Computed values

Within r²SCAN+rVV10, ScAs3S6 (space group R-3m) is found to have a volume of 19 Å³ per atom.